Computed values

Compound & Space group & Case & Functional & Remark & Result & measured \\
\hline
Ta2WMoSi8 & Cmm2 & - & r2SCAN & - & a-axis length 4.594 Å; b 7.962 Å; c 9.159 Å; mass density 8.588 g/cm^3; average nearest-neighbour interatomic distance 2.630 Å & - \\
In$_{4}$GaP$_{3}$As$_{2}$ & R3m & - & PBEsol & without LO-TO splitting & top zone-centre optical mode 326 cm^-1 & - \\
NbNiAl$_{2}$ & I$\bar{4}$m2 & +3% shear, axes [110] and [001] & PBE & - & mean density of states in a window of roughly ±0.2 eV centred on E$_{F}$ 0.839 states/eV per atom; average Fermi velocity 2.933 10⁵ m/s & - \\
Al & Fm-3m & - & PBEsol & - & a-axis length 4.012 Å; mass density 2.775 g/cm^3; average nearest-neighbour interatomic distance 2.837 Å; d$_{min}$(Al–any atom) 2.837 Å & a = 4.041 Å, density 2.7 g/cm³ (cast) \\